Computed values

| compound | space group | case | functional | computed smallest direct gap [eV] |
|---|---|---|---|---|
| ordered In₀.₅Ga₀.₂₅Al₀.₂₅P | Cm | (010) surface plane, 6.0 Å slab | HSE06@PBE | 1.782 |
| Ga₃As₂P | I-4m2 | - | r²SCAN+rVV10 | 1.439 |
| SnGe₂C₃ | Imm2 | (010) surface plane, H-capped slab of thickness 5.0 Å | HSE06@PBE | 3.491 |
| orthorhombic ZnSiN2 | Pna21 | (100) surface, 13.1 Å film | GGA-PBE | 2.200 |